Crystal  Space group  Case  Functional  Result  lab value
Li<sub>2</sub>MnCl<sub>4</sub>  No. 139  -  r²SCAN+U+rVV10  density 2.61 g/cm³; energy above competing phases 22 meV/atom  -
KZnN  No. 194  -  r²SCAN+rVV10  density 4.06 g/cm³; cohesive energy 2.53 eV/atom  -
PdClF  Pmn21  start: r²SCAN  spin-polarised G₀W₀@r²SCAN  margin from the conduction edge up to the lowest empty d level by G0W0 from r2SCAN 0.00 eV  -
Sr<sub>2</sub>CoRuO<sub>6</sub>  No. 12  -  r²SCAN+U  formation energy -2.1 eV/atom  -
Sr<sub>2</sub>GaAsO<sub>6</sub>  No. 225  -  r2SCAN  density 6.19 g/cm³; energy above competing phases 130 meV/atom; cohesive energy 5.00 eV/atom  -
Co<sub>3</sub>Pt  No. 166  -  r2SCAN  volume 12 Å³/atom  -
Nd<sub>2</sub>CrN<sub>3</sub>S  No. 129  -  r2SCAN  volume 15 Å³/atom  -
α-manganese monosulfide  -  -  r2SCAN  bulk modulus 84 GPa; shear modulus 48 GPa; Young's modulus 120 GPa  bulk modulus = 81 GPa (alabandite, XRD under pressure)
Ag<sub>12</sub>Te<sub>5</sub>S<sub>2</sub>  No. 164  -  PBE  magnetic moment 0.0 μB/atom  -
KScSe<sub>2</sub>  No. 166  -  HSE06  calculated band gap 2.3 eV  -
LiLaSiH  P4/nmm  -  r2SCAN  volume 18 Å³/atom  -
NaLiMo<sub>2</sub>S<sub>4</sub>  No. 2  -  r2SCAN  density 4.39 g/cm³; energy above competing phases 32 meV/atom; cohesive energy 4.29 eV/atom  -
Na<sub>5</sub>LiSi<sub>2</sub>O<sub>7</sub>  No. 1  -  r2SCAN  density 2.65 g/cm³; energy above competing phases 34 meV/atom  -
antifluorite potassium monoxide  -  -  HSE06  calculated least direct gap 3.78 eV  -
FeCo<sub>2</sub>Ir<sub>2</sub>  No. 194  -  r2SCAN  largest atomic moment 2.94 μB; magnetisation 0.21 T; size of the spin polarisation at Fermi level 25 %; lead of parallel spins over the best other order -55.1 meV per magnetic atom  -
silver copper vanadium selenide AgCuV2Se4  I-4  -  r²SCAN+rVV10  volume 23 Å³/atom  -